We ran HSE06 hybrid DFT on interstitial Fe in InAlP2 (space group P-4m2) (with the pure elements as reservoirs) (remark: a lower state may be missing; a hybrid suits this metal reservoir poorly; not checked against measurements) and found that its formation energy (E_F = E_g/2) is 1.54 eV, its ground-state defect charge for E_F − E_V = E_g/2 is 1 e, its formation energy (charge +2, Fermi level at VBM) is -0.35 eV, its formation energy (charge +1, Fermi level at VBM) is 0.41 eV and its formation energy (charge 0, Fermi level at VBM) is 2.36 eV.
We ran r²SCAN on r²SCAN+rVV10 geometries on an O atom (bonded to H and O, and to Ga of the surface) of intact adsorbed H2O2 on bare, unpassivated (110) GaAs (coverage 0.74 per nm²) (remark: at best metastable, as a reacted form is lower; less sure, as electrons probably drifted into a level that the hole pulls down) and found that its Bader atomic charge q(O) in the core-hole final state, hole charge counted is -0.54 e and its increase in the adsorbate's Bader electron population with the core hole (an overestimate of the charge transfer) is 0.56.